We ran r2SCAN+rVV10//rev-vdW-DF2 on incoming O atom adsorbed on Ru(0001) with 15.7 Si per nm² already on the surface (1.02 nm² cell) (remark: the same calculation in rev-vdW-DF2 missed its lab check on clean surfaces; the layer is metastable) and found that its reaction energy of formation from gaseous H2O and gaseous H2 is -0.81 eV and its ΔΔE_ads vs. clean surface (positive = weaker binding) is -0.09 eV.
We ran hybrid DFT (HSE06) on interstitial hydrogen in amorphous indium gallium zinc oxide (In:Ga:Zn = 10:1:1) (mean over 16 sites with 2 In around the site, Fermi level at the conduction band minimum, against ½H2) (remark: a learned potential made the glass; not checked against measurements) and found that its DFE in charge state -1 (hydride only in charge state -1) is 1.42 eV.
When Cl on O's site in amorphous In-Ga-Zn oxide (In:Ga:Zn = 1:3:6) (mean over sites, Fermi level at the conduction band minimum, against ½Cl2 and ½O2) is calculated with hybrid DFT (HSE06) (remark: a learned potential made the glass; not checked against measurements; some of its traps are shallow in r2SCAN, and may ionise in a larger cell), the defect formation energy E^f[X^q] for q = -1 is 2.53 eV.
We ran optB88-vdW//rev-vdW-DF2 on Mo(CH2CHCH2)Cp adsorbed on Mo(111) (remark: the same calculation in rev-vdW-DF2 missed its lab check) and found that its formation energy referenced to solid Mo and gas-phase CH4 and H2 is 5.56 eV.